Calculated properties

Within HISS, an O-vacancy defect close to the Al₂O₃ (amorphous)/SnO(001) heterointerface (at a depth of 2.6 Å in amorphous Al₂O₃ from interface 2, 3-fold coordinated by Al) (remark: one site in one model; a lower structure may be missing; the same calculation in HSE06 missed its lab check) is found to have an effective correlation energy U (negative for negative-U behavior), charge state +1 of -0.68 eV.
Within HSE06 hybrid DFT, the (Nᵢ + Mn_{Ga}) complex in wurtzite GaN (ground-state structure at each charge state q) (remark: not checked against measurements) is found to have a (+/0) CTL above the VBM of 1.01 eV, a pressure coefficient of the (+1/0) transition level relative to the valence band maximum of 8 meV/GPa and a pressure coefficient of the depth of the (+1/0) charge transition level below the conduction band edge of 30 meV/GPa.
gaseous W(CO)5(NMe3)⁻ (doublet, anion of: pentacarbonyl(trimethylamine)tungsten) was studied in ωB97X-D3(BJ), where its Hirshfeld charge on W equals 0.01 e, its minimum Hirshfeld fragment charge of one carbonyl ligand equals -0.22 e, its most positive Hirshfeld fragment charge of any coordinated CO equals -0.21 e, its net Hirshfeld charge on the coordinated trimethylamine equals 0.04 e, its unpaired spin population on tungsten from Hirshfeld analysis equals 0.11 and its lowest CO ligand spin population (Hirshfeld) equals -0.07.
Within HSE06 on r2SCAN geometries, an O atom (bonded to 3 Ga; 2.53 Å from the defect) at interstitial H (charge -1; as a hydroxyl; nearest metals Ga at 2.3 Å, Ga at 2.4 Å, Ga at 2.6 Å, Ga at 2.7 Å and Zn at 3.1 Å) in amorphous Ga-Zn oxide (Ga:Zn = 5:1) (remark: such values missed their lab check; a learned potential made the glass; metals trap two of the electrons) is found to have a ¹⁷O quadrupole coupling C_Q (eQV_zz/h) of 5.79 MHz.
The (N_{O} + Hf_{Zr}) complex in monoclinic ZrO₂ (P2₁/c, No. 14) (charge 0, spin 1/2, on the O site with 3 Zr at a mean 2.09 Å, about C1 symmetry, nucleus: O with 1 Hf at 2.04 Å and 2 Zr at 2.08 to 2.16 Å, 2.82 Å from the atom with the most spin) was studied in r2SCAN on HSE06 geometries (remark: this charge is never the stable one), where its ¹⁷O quadrupole coupling constant equals -0.73 MHz and its atomic spin population (Voronoi partitioning) equals 0.034 electrons.
Within HSE06 hybrid DFT, a Pd_{C} center in cubic C (Fd-3m, No. 227) (charge +1, spin 1/2, about C3v symmetry, nucleus: C with 3 C at 1.48 to 1.51 Å and 1 Pd at 1.85 Å, 3.11 Å from the atom with the most spin, mean of 3 alike) is found to have a principal ¹³C hyperfine coupling constant of smallest magnitude of -0.50 MHz, a middle principal component of the carbon-13 HFC tensor (ordered by magnitude) of -0.94 MHz, a largest-magnitude principal component of the carbon-13 HFC tensor of 10.0 MHz and a core-polarization correction to the ¹³C Fermi-contact hyperfine coupling of -3.36 MHz.
Within r2SCAN+rVV10, the band of the skeletal bend at C bonded to three C and Ru (mixed with the symmetric Ru-C stretch of C bonded to three C and Ru; C-C stretch of CH3 bonded to C; the 2nd highest in wavenumber of 4 such; one mode per cell) at the reacting site after the step O-H* + Ru(EtCp)(dmpd) → O-Ru(dmpd)* + EtCpH (dmpd = 2,4-dimethylpentadienyl) on (101) surface of α-cristobalite SiO₂ with 4.9 Q³ silanols/nm² (cell covering 1.6 square nanometres) (remark: the product may have lower forms) is found to have a fraction of the band's vibrational character from the assigned motion of 35 %.
Within DD-RSH-CAM, a Gd_{Cd} center in zinc blende CdTe (F-43m, No. 216) (remark: this method missed its lab check) is found to have a highest stable defect charge state of 1 e and a lowest stable charge state of 0.00 e.
wurtzite CdSe (P63mc) with In on 1.39% of the Cd sites (2.4×10²⁰ cm⁻³) (periodic array of neutral dopants, at the undoped r2SCAN+rVV10 lattice, no spin-orbit coupling) was studied in TASK on r2SCAN geometries (remark: the same calculation in HSE06 missed its lab check), where its BM shift (undoped host, RBA, same electron density n) equals 0.776 eV, its rigid-band conductivity effective mass of the pure host at the same free-electron density equals 0.275 mₑ and its unscreened intraband plasma energy ħω_p of the dopant-free host with the Fermi level rigidly shifted to the same electron density equals 1.11 eV.
Within DD-PBE0 on HSE06 geometries, the (Liᵢ + Mg_{Hf}) complex in monoclinic HfO₂ (P2₁/c, No. 14) (charge 0, spin 1/2, about C1 symmetry, nucleus: O with 1 Li at 1.97 Å and 3 Hf at 2.08 to 2.25 Å, 2.63 Å from the atom with the most spin) (remark: this charge is never the stable one) is found to have a ¹⁷O isotropic hyperfine coupling constant of -11.9 MHz, an anisotropic part b of the ¹⁷O hyperfine interaction (A∥ = a_iso + 2b) of -10.2 MHz and an atomic spin population (Voronoi partitioning) of 0.058 electrons.
Within DFT (PBEsol), Be migration by the interstitial mechanism in anatase TiO2 (I41/amd) (path: the lowest for long-range travel, charge +2) (remark: not checked against measurements) is found to have a lowest principal component of the activation elastic dipole tensor, transition state minus the orientation average of the ground state (positive if the crystal expands) of -3.8 eV, an intermediate principal value of the saddle-point elastic dipole tensor relative to the orientation-averaged ground state (positive = expansive) of 1.2 eV and a maximum eigenvalue of the elastic dipole difference P_saddle − ⟨Pgs⟩, with ⟨ ⟩ the average over orientations (positive = expansive) of 6.9 eV.
Within r2SCAN + harmonic transition-state theory, a regular Ge-O bond near the interface of GeO2 on Ge(001) (1.4 Å into the amorphous GeO2 from interface 1, total charge 0, reaction: Ge-O + H2 → Ge-H + H-O) (remark: one path at one site in one model; may include a change elsewhere in the stack; only H's modes are counted; no tunnelling; not checked against measurements) is found to have a ratio of forward rate constants for H and D, kf(H)/kf(D), at 125 °C of 2.0, a ratio of forward rate constants for H and D, kf(H)/kf(D), at 400 °C of 2.0, a hydrogen/deuterium rate ratio of the back reaction at 125 °C of 4.5 and a hydrogen/deuterium rate ratio of the back reaction at 400 °C of 2.7.